First-principles data

## HF2⁻/NH4⁺ attack on the Si–N bond of Si(OSiH3)2(NH2)–NHSiH3 (SiON cluster model) in water, reactants plus 3 explicit H2O, preformed etchant complex conc. 1 M, associative mechanism
LC-ωPBE-D3(BJ)/SMD//B3LYP-D4 results
remark: this method missed its lab check
Gibbs free energy of association of the separated reactants into the reactant complex at 25 °C: 21.4 kJ mol⁻¹
ΔG‡(TS1) vs. separated reactants (Si–F formation, 25 °C): 28.0 kJ mol⁻¹
relative free energy ΔG of the adduct IM1 at 25 °C (separated reactants taken as zero): -22.0 kJ mol⁻¹
Gibbs free energy of TS2 (Si–F bond formation) relative to the separated reactants at 25 °C: 13.5 kJ mol⁻¹
free energy of intermediate 2 (an adduct) with respect to the isolated reactants at 25 °C: -18.4 kJ mol⁻¹
free energy of the H-transfer transition state TS3 relative to the isolated reactants at 25 °C: -21.1 kJ mol⁻¹

## Ru(acac)3* → Ru(acac)2* + acac* on NH-modified Ru(10-15) (NH coverage 5.9 nm⁻²), 1.69 nm² cell, acac: acetylacetonate
r2SCAN+rVV10//rev-vdW-DF2 results
remark: the same calculation in rev-vdW-DF2 missed its lab check on clean surfaces' barriers; the layer rearranges into a higher form than its reference, and a lower one may exist; the search may have missed a lower arrangement of the layer
activation energy (Ea) relative to the adsorbed reactant state: 0.36 eV
energy of the activated complex relative to the reactant in the gas phase: -2.76 eV

## aluminum nitride (space group P6_3mc), cleavage on the (10-14) plane, wz, cut across an interplanar spacing of 0.38 Å, Al outermost on each side
r²SCAN results
remark: may depend on the slab's thickness
unrelaxed cleavage energy at full separation: 8.069 J/m2

## α-cristobalite SiO2(101) with 4.9 single silanols per nm², loss peak (mostly the O-H stretch of hydrogen-bonded OH2 bonded to Y) in the infrared difference spectrum (after less before, reacting groups only, field normal to the surface, 20 cm-1 line width) of the step Y-O-H* + HfCl4 → Y-O-HfCl3* + HCl (earlier: YCp3 binds at O-H and loses Cp as CpH, then H2O replaces the grafted group's Cp with OH, releasing CpH (twice)), 1.6 nm² cell
r2SCAN+rVV10 results
remark: such values missed their lab check in r2SCAN+rVV10; one OH had gained or lost an atom beforehand, which the equation doesn't show; noisy force constants; the product may have lower forms
harmonic vibrational frequency: 3245 cm^-1